DFT results

Calculations on Ru2PSb in Pmn21 with r2SCAN yield a density of states within about 0.2 eV of the Fermi level of 0.498 states/eV per atom. Calculations on the (001) surface of Hf2ZrCN2 in I4/mmm (6.9 Å film) with PBEsol yield a density of states within about 0.2 eV of the Fermi level of 0.251 states/eV per atom. Calculations on the (11-20) face of WC-type NbN (10.3-Å-thick slab) with optB88-vdW yield a density of states within about 0.2 eV of the Fermi level of 0.472 states/eV per atom. Calculations on RuPtO4 in Cmmm with PBE yield a density of states within about 0.2 eV of the Fermi level of 0.577 states/eV per atom, a spin polarisation near the Fermi level of 26.66 % and a largest spin moment on one atom of 0.334 μB. With vdW-DF-C09, we obtain for the (010) face of TaW$_{3}$ intermetallic in Cmmm (4.5-Å-thick slab) a density of states within about 0.2 eV of the Fermi level of 1.107 states/eV per atom. Calculations on the (001) face of magnesium copper arsenide (MgCuAs) in P4/nmm (12.5-Å-thick slab) with rev-vdW-DF2 yield a density of states within about 0.2 eV of the Fermi level of 0.087 states/eV per atom. With WC, we obtain for PdZnAl$_{4}$ intermetallic in I422 a density of states within about 0.2 eV of the Fermi level of 0.360 states/eV per atom. Calculations on the (11-20) face of IrCu intermetallic in P-6m2 (4.0-Å-thick slab) with PBEsol yield a density of states within about 0.2 eV of the Fermi level of 1.112 states/eV per atom. Calculations on the (010) face of iron cobalt boride (FeCoB$_{2}$) in Pmc2$_{1}$ (3.9-Å-thick slab) with PBEsol yield a density of states within about 0.2 eV of the Fermi level of 0.931 states/eV per atom, a spin polarisation near the Fermi level of -79.49 % and a largest spin moment on one atom of 2.318 μB. With PBE, we obtain for the (11-20) surface of PdSe in P63/mmc (3.9 Å film) a density of states within about 0.2 eV of the Fermi level of 1.008 states/eV per atom. With PBEsol, we obtain for CoCuAl in I4mm a density of states within about 0.2 eV of the Fermi level of 0.498 states/eV per atom, a mean Fermi velocity of 3.756 10⁵ m/s, a shear modulus (Hill average) of 81.02 GPa, a Young's modulus (Hill average) of 210.6 GPa, an elastic constant C11 of 240.1 GPa and an elastic constant C12 of 139.7 GPa. With PBE, we obtain for the (001) face of ferrite (Fe) (7.1-Å-thick slab) a density of states within about 0.2 eV of the Fermi level of 1.095 states/eV per atom, a spin polarisation near the Fermi level of -42.45 % and a largest spin moment on one atom of 2.924 μB. Calculations on the (010) face of WGeSi in Cmmm (12.0-Å-thick slab) with PBEsol (remark: doubtful) yield a density of states within about 0.2 eV of the Fermi level of 0.469 states/eV per atom. With AM05, we obtain for MnP-type RhGe a density of states within about 0.2 eV of the Fermi level of 0.492 states/eV per atom. With PBEsol, we obtain for ReSSe in P-3m1 a density of states within about 0.2 eV of the Fermi level of 0.544 states/eV per atom. With LDA, we obtain for the (11-20) surface of PtCoO2 in R-3m (7.0 Å film) a density of states within about 0.2 eV of the Fermi level of 0.634 states/eV per atom, a spin polarisation near the Fermi level of -33.61 % and a largest spin moment on one atom of 1.490 μB. Calculations on a film, in (101) orientation, of copper oxide (CuO) (~10 Å thick, outermost O replaced by S) with PBE yield a density of states within about 0.2 eV of the Fermi level of 0.492 states/eV per atom. With PBEsol, we obtain for the (111) surface of LuGa3 in Pm-3m (7.2 Å film) (remark: doubtful) a density of states within about 0.2 eV of the Fermi level of 0.508 states/eV per atom. Calculations on a 2D sheet of bismuth vanadium carbide (BiVC$_{2}$) in P3m1 (thickness 1 layer) with rev-vdW-DF2 yield a density of states within about 0.2 eV of the Fermi level of 0.520 states/eV per atom. Calculations on the (001) surface of CePtSi2 in Cmcm (4.2 Å film) with PBE (remark: doubtful) yield a density of states within about 0.2 eV of the Fermi level of 2.062 states/eV per atom. Calculations on AuIn$_{4}$ intermetallic in C2/m with r²SCAN+rVV10 yield a density of states within about 0.2 eV of the Fermi level of 0.377 states/eV per atom. Calculations on the (010) face of NiPtGeSi in P2$_{1}$/m (5.4-Å-thick slab) with PBEsol yield a density of states within about 0.2 eV of the Fermi level of 0.582 states/eV per atom. Calculations on the (001) face of In in I-43d (3.9-Å-thick slab) with PBEsol yield a density of states within about 0.2 eV of the Fermi level of 1.016 states/eV per atom. With r²SCAN+D3(BJ), we obtain for the (11-20) surface of Nb3CN2 in P-6m2 (9.0 Å film) a density of states within about 0.2 eV of the Fermi level of 0.460 states/eV per atom. Calculations on AgCu$_{2}$Sn intermetallic in Cmcm with r2SCAN (remark: doubtful) yield a density of states within about 0.2 eV of the Fermi level of 0.269 states/eV per atom. Calculations on the (001) face of hafnium tantalum carbide (Hf$_{2}$TaC$_{3}$) in I4/mmm (20.6-Å-thick slab) with PBE yield a density of states within about 0.2 eV of the Fermi level of 0.203 states/eV per atom. Calculations on platinum nickel germanide (PtNiGe$_{2}$) in Pmn2$_{1}$ with PBE yield a density of states within about 0.2 eV of the Fermi level of 0.347 states/eV per atom. Calculations on Pt2Mo-type MoNi2 in Immm with LDA yield a density of states within about 0.2 eV of the Fermi level of 0.706 states/eV per atom and a mean Fermi velocity of 3.884 10⁵ m/s. With PBE, we obtain for the (110) face of α′-FeCo (6.0-Å-thick slab) a density of states within about 0.2 eV of the Fermi level of 0.763 states/eV per atom, a spin polarisation near the Fermi level of -47.30 % and a largest spin moment on one atom of 2.898 μB. Calculations on a film, in (001) orientation, of tantalum vanadium carbide (Ta$_{2}$VC$_{3}$) (roughly 14 Å in thickness, a {110} face of the cubic parent, outermost tantalum substituted with niobium) with PBE yield a density of states within about 0.2 eV of the Fermi level of 0.581 states/eV per atom. With optB88-vdW, we obtain for Al2Cu in P-3m1 a density of states within about 0.2 eV of the Fermi level of 0.228 states/eV per atom and a mean Fermi velocity of 10.49 10⁵ m/s. Calculations on the (11-20) face of hafnium zirconium carbide (HfZrC$_{2}$) in R-3m (9.9-Å-thick slab) with LDA yield a density of states within about 0.2 eV of the Fermi level of 0.341 states/eV per atom.